Calculated properties

Task: estimate the PET-OMAD-S (machine-learned potential) result for TaSi in Pnma.
Answer: formation energy -0.53 eV/atom

Q: What does LDA give for Al4PAsSb2 in P-4m2?
A: The formation energy is -0.33 eV/atom.

Q: What does r2SCAN give for LuSc3O6 in P3m1?
A: The formation energy is -3.74 eV/atom.

Task: estimate the BLYP result for Pt3Ru3MoTa in P-6m2 (remark: doubtful: it includes the strain energy of another functional's geometry).
Answer: formation energy -0.27 eV/atom